First-principles data

formula, case, theory, remark, result
H2 adsorbed on the (111) facet of NiSi2 with Si as the terminating layer, -, optB88-vdW//rev-vdW-DF2, the same calculation in rev-vdW-DF2 missed its lab check on binding energies, harmonic Gibbs free energy of adsorption at 10 Pa and 200 °C 0.60 eV; harmonic Gibbs free energy of adsorption at 10 Pa and 300 °C 0.72 eV; harmonic Gibbs free energy of adsorption at 10 Pa and 400 °C 0.85 eV
Al(acac)(CH3)2* on Ni(111), acac: acetylacetonate, optB88-vdW//rev-vdW-DF2, "the same calculation in rev-vdW-DF2 missed its lab check on binding energies; some starts fell apart, so it may be short-lived", harmonic Gibbs free energy of adsorption at 10 Pa and 200 °C 0.17 eV; harmonic Gibbs free energy of adsorption at 10 Pa and 300 °C 0.50 eV; harmonic Gibbs free energy of adsorption at 10 Pa and 400 °C 0.82 eV
"amorphous mixed oxide of indium, gallium and zinc in the atomic proportions 2:2:1", "O atom (bonded to 2 In and 2 Zn at 1.96 to 2.24 Å), defect-free, melt-quenched sample 8", r2SCAN meta-GGA, such values missed their lab check; a learned potential made the glass, ¹⁷O C_Q 2.81 MHz; EFG tensor asymmetry 0.56
"first transition state in the aqueous cleavage of the Si-N bond of SiF-NH at a corner of the cage Si4(NH)6, whose other corners bear H (a cluster model of silicon nitride) by F⁻", "3 further explicit waters, etchant at 1 mol/L, associative path; at this point: Si-F forms", ωB97M-V/SMD//B3LYP-D4, -, Wiberg bond index of the Si–N bond to the leaving group 0.73; partial charge on the central Si from IAO population analysis 1.82 e; IAO charge on the leaving N -1.17 e; Si-F WBO (bond being formed) 0.15